DFT results

DFT-PBEsol predicts that Ag replacing Cd in chalcopyrite CdSnP2 (I-42d) (on 1 of 8 sublattice sites) has a substitution energy of 1.00 eV.

PET-OMat-S (machine-learned potential) gives B replacing C (next to 3 Ta and 3 V) in Ta3V2C5 (C2/m) (on 1 of 15 sublattice sites) a substitution energy of 0.10 eV.

r2SCAN+D3(BJ) gives Re replacing Sr in infinite-layer SrCuO2 (on 1 of 8 sublattice sites) a substitution energy of 5.21 eV.

DFT (LDA) gives As substituting for Zn in Cu2ZnSiSe4 (Pmn21) (1 in 4) (remark: doubtful: it includes the strain energy of another functional's geometry) a substitution energy of 2.73 eV.

hybrid DFT (HSE06) gives Ga substituting for Au in Au12Ge (Im-3) (1 in 24) (remark: doubtful) a substitution energy of -0.75 eV.

DFT-PBEsol gives Zn replacing Ga (site 4 of 4) in HgGa4Sb4Se (R3m) (on 1 of 16 sublattice sites) a substitution energy of 0.38 eV.

DFT-PBEsol predicts that Cd replacing Al in AuAl (P-31m) (on 1 of 18 sublattice sites) has a substitution energy of 0.86 eV.

hybrid DFT (HSE06) gives Ga replacing Zn (next to 3 In and 6 La) in LaZnIn (P31m) (on 1 of 9 sublattice sites) a substitution energy of -0.57 eV.

DFT (LDA) predicts that P replacing Se in zinc-blende HgSe (on 1 of 27 sublattice sites) has a substitution energy of 1.04 eV.

r2SCAN+SOC predicts that Cu replacing Zn (site 1 of 3) in CdZnTe2 (P1) (on 1 of 6 sublattice sites) (remark: doubtful: it includes the strain energy of another functional's geometry) has a substitution energy of 1.25 eV.

hybrid DFT (HSE06) gives Sc substituting for Zr in Hf3ZrBi2P2 (P3m1) (1 in 4) a substitution energy of -0.07 eV.

DFT (r2SCAN) gives Zn replacing Al (next to 1 As and 3 P) in Al4PAsSb2 (R3m) (on 1 of 16 sublattice sites) a substitution energy of 0.78 eV.